Simulation summary

cubic RhSbSe in P213 by DFT-r2SCAN => unit-cell edge length a 6.224 Å; vs expt.: a = 6.176 Å (pyrite type, 298 K, ordered)
Mo6IrPt in Pm-3, Fe substituting for Ir, 1 in 4 by DFT-r2SCAN => unit-cell edge length a 4.976 Å, mean dopant–neighbour distance over the 12 closest atoms 2.739 Å, change in cell volume per atom -0.439 %
monoclinic In2SnSe3 in P21/m by DFT-r2SCAN => unit-cell edge length a 6.644 Å, b-axis lattice constant 4.204 Å, lattice parameter c 12.96 Å, cell angle beta (conventional cell) 97.04 deg
orthorhombic silica (SiO2) in Ibam, Zn-on-Si substitution (ZnSi) (site 2 of 2), substitution level 1/12 by DFT-HSE06 => unit-cell edge length a 5.124 Å, b-axis lattice constant 10.86 Å, lattice parameter c 9.010 Å, mean dopant–neighbour distance over the 4 closest atoms 1.904 Å, change in cell volume per atom 2.340 %